* Cl-transfer step from adsorbed AlHCl2 to the Ru(0001) surface, AlHCl2* → AlHCl* + Cl*: RPBE//rev-vdW-DF2 (remark: this method puts whole depositions too far uphill) energy of reaction with all species adsorbed separately -0.24 eV
* Si-N bond scission by aqueous HF in Si(NH2)(OH)2-NHSiH3 (a model cluster for Si3N4), 3 further explicit waters, etchant at 1 mol/L, associative path: ωB97M-V/C-PCM//B3LYP-D4 (remark: this method missed its lab check) product-complex free energy at 25 °C, referenced to the free reactants -71.4 kJ mol⁻¹
* Pca2_1 HfO2 (111) slab in vacuum (5 cation layers), polar axis c, with 1 HCl taken up on each face per 45 Å² cell: r²SCAN+rVV10 (remark: not checked against measurements; sensitive to the arrangement of H) electron potential energy in vacuum outside the positive polar surface minus that outside the negative one -2.36 eV, ionization energy shift with respect to the bare film (referenced to the bulk band edge, average of both faces) 0.65 eV
* the gas-phase ligand exchange MoOCl3 + SiH2I2 → MoOCl2I + SiH2ClI: PW6B95-D3(BJ)//ωB97X-D3(BJ) (remark: not checked against measurements) ΔH‡ (298 K, doublet path, vs. separated reactants) 14.0 kJ mol⁻¹
* IrCl(CO)3 on Al/Ir-terminated IrAl(110): optB88-vdW//rev-vdW-DF2 (remark: the same calculation in rev-vdW-DF2 missed its lab check on binding energies; some starts fell apart, so it may be short-lived) G_ads (harmonic), 10 Pa, 200 °C -1.43 eV, G_ads (harmonic), 10 Pa, 300 °C -1.13 eV, G_ads (harmonic), 10 Pa, 400 °C -0.83 eV
* GeBr⁺ + O + 2e⁻ channel in electron ionization of gaseous GeOBr: CCSD(T)//ωB97X-D3(BJ) (remark: not checked against measurements) thermodynamic threshold energy at 0 K 11.42 eV
* the reaction CH2CCCCH* → CHCCCCH* + H* on Mo(110): rev-vdW-DF2 (remark: not checked against measurements) energy of reaction with all species adsorbed separately -0.50 eV
* SbBr3⁺ + O + 2e⁻ channel in electron ionization of gaseous SbOBr3: CCSD(T)//ωB97X-D3(BJ) (remark: not checked against measurements) thermodynamic threshold energy at 0 K 12.23 eV
* GaAs [F-43m], in tension along [110], other stresses relaxed: r2SCAN transverse strain ε_⊥ orthogonal to [001] and the load under an applied tensile strain of 30% 0.5 %, transverse strain ε_⊥ orthogonal to [001] and the load under an applied tensile strain of 32.5% 0.3 %
* am-In2O3, O atom (neighbours In at 2.08 Å (which has 5 O), In at 2.20 Å (6 O), In at 2.29 Å (5 O), In at 2.33 Å (6 O)), defect-free, quenched sample 1, rearranged to a lower form, 1 eV broadening, energy scale calibrated to ZnO's measured peak: r²SCAN with a full core hole (remark: such values missed their lab check; a learned potential made the glass) O K-edge absorption threshold (taken at a cross-section of 0.25 Mb) 531.71 eV, center of gravity of the O K-edge absorption from 528 to 548 eV 538.02 eV, oxygen K-edge absorption peak energy (1st of 3 peaks) 533.5 eV, O K-edge absorption peak energy (2nd of 3 peaks) 537.7 eV, O K-edge absorption peak energy (3rd of 3 peaks) 545.3 eV
* a-InGaZnO4 with OH coverage of 6.9 nm⁻², surface In atom (bonded to 4 O, and to Cl of the adsorbate; 1.4 Å below the adsorbate-free surface's top heavy atom) beside intact adsorbed InCl3, coverage 0.86 per nm²: r²SCAN on r²SCAN+rVV10 geometries (remark: one small patch, and a learned potential made the glass; the surface is metastable, as it has a lower form; partly dissociated, with a bond stretched by over 18%; a bond of the surface opens) In Bader charge (ground state) 1.90 e, Bader charge on core-ionised In, counting the hole's positive charge 2.32 e
* gaseous Mo(CO)4(N2), name: tetracarbonyl(dinitrogen)molybdenum: binary-encounter-Bethe (BEB) theory on Hartree-Fock orbitals with an ωB97M-V threshold (remark: not checked against measurements; its ionization threshold is unsure; Hartree-Fock's electronic state may differ from DFT's) total ionisation cross section σ_ion for 8 eV electrons 0.00768 Å², total ionisation cross section σ_ion for 10 eV electrons 0.928 Å², total ionisation cross section σ_ion for 12 eV electrons 1.92 Å², total ionisation cross section σ_ion for 15 eV electrons 3.14 Å², total ionisation cross section σ_ion for 20 eV electrons 5.67 Å², total ionisation cross section σ_ion for 30 eV electrons 11.2 Å²
* clean Si(001)-2×1 with one C atom at the nearest top-layer site of the same type, not bonded to the site, reaction SiH4(g) → SiH3* + H* (dissociative adsorption) at the two atoms of one dimer (bare Si and bare Si), 2.36 nm² cell: r²SCAN+rVV10 (remark: this method missed its lab check on barriers) surface reaction barrier from the adsorbed reactant, E_act 0.18 eV, apparent activation energy (TS relative to the separated reactants) -0.21 eV, barrier for the reverse reaction 2.09 eV
* Al1 N2 Ti1 [I4_1/amd, #141], interstitial Ag (Ag_i) diffusion, an ordered alloy: r2SCAN (remark: not checked against measurements) migration barrier in all three dimensions 1.38 eV, highest saddle-point energy along the Ag diffusion path relative to bulk Ag 13.45 eV
* gas-phase dissociative electron attachment e⁻ + SiMe2Cl2 → SiMeCl2⁻ + CH3: r²SCAN-D4//ωB97X-D3(BJ) (remark: not checked against measurements) thermodynamic threshold energy at 0 K 1.69 eV
* SiBr adsorbed on the silicon-terminated (112) face of tetragonal MoSi2 already covered with 12.1 oxygen atoms per square nanometer, 1.24 nm² cell: rev-vdW-DF2 (remark: the surface itself rearranges; the layer has a lower arrangement that the search missed; may include a further rebuilding of the surface) net atoms-in-molecules (AIM) charge of the adsorbate -0.04 e, work function change upon adsorption, ΔΦ -0.06 eV, maximum harmonic vibrational wavenumber of the adsorbate 329 cm-1
* amorphous SiOCN with 11% H (modelled as Si40O40N18C10H14), one H2 molecule, at one cell's bottleneck, in a ring of 9 Si, 6 N and 3 O atoms, centred 1.67 Å from the nearest atom of the undisturbed glass, closest contact H to H 1.83 Å: r²SCAN on r²SCAN+rVV10 geometries (remark: not checked against measurements; the glass is a bond-switching model) activation energy for permeation, from the gas phase to the top of the easiest path through the glass 0.31 eV, diffusion barrier (highest point on the lowest-barrier path through the glass, relative to the lowest-energy site) 0.36 eV
* quartz (silicon(IV) oxide) [P3_221, #154], Ir interstitial (Ir_i), charge +1, spin 1, about C2 symmetry, nucleus: Ir with 2 O at 2.08 Å, part of the defect and with the most spin: HSE06 (remark: transition-metal guests' couplings missed their lab check; the orbital term is left out, and may be large; the isotropic part lacks core polarization; in a test radical the isotropic part was over 25% off the all-electron value) axial ¹⁹³Ir hyperfine coupling b (A∥ = a + 2b) 3.42 MHz
* one In atom on free-standing monolayer 1H-TaS2 with O in place of one S of the upper face: r²SCAN+rVV10 on rev-vdW-DF2 geometries (remark: this method missed its lab check; noisy, as this method makes the sheet falsely magnetic) depth of the deepest binding site below the free-atom energy (positive if bound) 3.30 eV, energy at the top of the pass-through barrier, relative to the atom far from the sheet 1.92 eV, energy of the lowest-energy site referenced to the adatom on the pristine sheet -0.27 eV, transition-state energy of through-layer migration, adatom on the pristine layer as reference 4.96 eV
* HfZrO4 (hafnium zirconate) [Pc, #7], Hf-site Ga (Ga_Hf), net spin 0 μB at charge -1 and 1 μB at charge -2: r2SCAN (remark: one charge is never the lowest (negative U); one charge would lose its carrier to a band; the host also self-traps holes; such values missed their lab check) full width at half maximum of the emission band at 0 K for hole capture at charge -2 0.49 eV
* Al3Zr [Pm-3m], Al vacancy: RPBE + dilute-defect thermodynamics (remark: not checked against measurements) effective energy of formation of the defect at low temperature, stoichiometric crystal 0.51 eV
* As1 In4 P3 [P-43m, #215], P-site Cl (Cl_P), an ordered alloy: r²SCAN+rVV10 with HSE06 band edges upper limit of the stable charge-state range 2 e, lowest stable defect charge state 0.00 e
* gaseous SiF3Br⁻, doublet, anion of: bromotrifluorosilane: ωB97X-D3(BJ) shortest center-to-ligand Si-F distance 1.627 Å, longest center-to-ligand Si–F distance 1.662 Å, interatomic distance d(Si-Br) 2.546 Å, smallest Br–Si–F bond angle 94 degrees, largest ∠Br–Si–F 160 degrees, smallest F–Si–F valence angle 98 degrees
* Ni2Si (dinickel silicide) [Pnma, #62], Si_Ni–Ni_i complex, lowest such form found: r²SCAN + dilute-defect thermodynamics with r²SCAN vibrations (remark: not checked against measurements) log10 of the equilibrium defect concentration per lattice site at 400 °C in the stoichiometric crystal -28.9, base-10 logarithm of the equilibrium number of defects per lattice site at 400 °C in off-stoichiometric material with 0.2 at.% excess nickel -31.8, base-10 logarithm of the equilibrium number of defects per lattice site at 400 °C in off-stoichiometric material with 0.2 at.% excess silicon -20.2